Simulation summary

When a Ru vacancy in a stack of amorphous SiO2 between Ru(0001) electrodes with 1.1 more O per nm² (interface 1, first electrode layer from the oxide, 1 oxygen and 9 ruthenium neighbours, N = 10.5×10¹³ cm⁻²) is calculated with HSE06 (remark: one site in one model; run without spin; only its sign was checked against measurements), the shift of the electron barrier (positive if the effective work function rises) is -0.05 eV.
We ran PBEsol on interstitial H in a stack of orthorhombic Hf0.5Zr0.5O2 between TiN(111) electrodes with 5.6 more O per nm² (2.5 Å from the electrode's outer plane at interface 1, 6.3×10¹³ per cm²) (remark: one site in one model; the oxide holds a little charge at the Fermi level; only its sign was checked against measurements) and found that its shift of the electron barrier (positive if the effective work function rises) is 0.11 eV.
When O_i defect in a TiN(001)/a-ZrO₂/TiN(001) capacitor stack with an added O areal density of 5.2 nm⁻² (located in the electrode at a distance of 2.3 Å from interface #1, areal concentration 8.6×10¹³ cm⁻²) is calculated with PBEsol (remark: one site in one model; the defect moves or rebonds away from this site; includes a wider rearrangement of the stack; another form of the defect shifts it differently; only its sign was checked against measurements), the shift of the electron barrier (positive if the effective work function rises) is -0.08 eV.
We ran PBEsol on a Ti vacancy in a stack of amorphous HfO2 between TiN(001) electrodes with 5.2 more O per nm² (interface 1, first electrode layer from the oxide, 5 nitrogen and 1 oxygen neighbours, N = 8.6×10¹³ cm⁻²) (remark: one site in one model; includes another atom's leaving its site; only its sign was checked against measurements) and found that its shift of the electron barrier (positive if the effective work function rises) is 0.01 eV.